DFT results

With r²SCAN+rVV10//rev-vdW-DF2, we obtain for the reaction Ru(tmm)(CO)2* → Ru(tmm)(CO)* + CO* on Ru(0001) (tmm: trimethylenemethane) (remark: this method puts whole depositions too far uphill) a reaction energy (each species adsorbed separately) of -0.47 eV.